Within DFT-PBEsol, SnZrHf₂O₈ (#12) is found to have an average Sn-site bond length (8 nearest neighbors) of 2.190 Å.